We ran DFT (PBEsol) on Cr$_{4}$Ir$_{3}$Rh (space group I4/mmm) (remark: doubtful: the cell and its end members may not have kept one structure) and found that its ΔE$_{mix}$ vs. P4/mmm CrRh and P4/mmm CrIr is -3.552 meV per atom. When Cr$_{2}$IrRh (space group P4/mmm) is calculated with PET-OMat-S (machine-learned potential) (remark: doubtful: the cell and its end members may not have kept one structure), the ΔE$_{mix}$ vs. P4/mmm CrRh and P4/mmm CrIr is -1.675 meV per atom.